First-principles data

| Compound | Symmetry | System | Theory | Theoretical band gap Eg [eV] |
|---|---|---|---|---|
| tetragonal Rb₅AgO₂Te | P4/mmm, No. 123 | at the lattice parameters of Cs₅AgO₂Te | HSE06 hybrid DFT | 2.12 |
| tetragonal MnFe₃Pt | I4mm, No. 107 | - | vdW-DF-C09 | 0.00 |
| tetragonal MgPt₄PdSb | P4/mmm, No. 123 | +1.5% (001) biaxial strain | PBEsol+DMFT | 0.00 |
| orthorhombic CTe₂ | Ibam, No. 72 | initialized in the C2/c phase | rev-vdW-DF2 | 0.24 |